At the rMS-RPBEl level, the (100) surface of Bi2S2Se (space group Immm) (12.2 Å film) shows an electron affinity of 3.66 eV.

At the r2SCAN level, rhombohedral InGa5BAs7 (space group R3m) shows a lattice constant a of 3.970 Å and a lattice constant c of 68.53 Å.

At the HSE06 level, AcCuOS (space group P4/nmm) shows a theoretical band gap of 2.82 eV.

According to PBEsol, substitutional Cu on the Pt site (site 1 of 2) in tetragonal RhPt3 (space group P4/mmm) (+2.4% biaxial strain in the (001) plane, 1/24 doping) has a density of states within about 0.4 eV of the Fermi level of 1.543 states/eV per atom.

According to PBEsol, a (001)-oriented surface of β-PbO2 (space group P42/mnm) (film 5.1 angstroms in thickness) has an electron affinity of 6.13 eV.

At the optB88-vdW level, orthorhombic AuF2 (space group Cmce) (remark: doubtful: the cell isn't fully relaxed) shows a volume of 15.8 Å³ per atom.

At the PBEsol level, Rh substituting for Li (site 2 of 2) in hexagonal LiO (space group P63/mmc) (1 in 16) shows a substitution energy of 2.05 eV.

At the WC level, a neutral O vacancy (site 2 of 5) in NaBaScSi2O7 (space group P21/m) (24-atom cell) shows a theoretical widest gap near the Fermi level of 2.762 eV and a theoretical gap between filled and empty levels of 2.762 eV.

At the PBEsol level, a neutral Al-site vacancy in tetragonal Au4Ag3Al (space group P4/mmm) (32-atom simulation cell, with respect to the elemental phases) shows a defect formation energy of 0.66 eV.

According to PBEsol, a (100)-oriented film of Pd7In (thickness ≈ 8 Å) has a work function of 5.01 eV.

According to LDA, a sheet of CaMnCl4 (space group P2/m) (1 layer) has a net moment of 0.83 μB per atom.

According to optPBE-vdW, the (10-10) surface of Zr6CuTe2 (space group P-62m) (19.7 Å film) has a density of states within about 0.2 eV of the Fermi level of 1.008 states/eV per atom.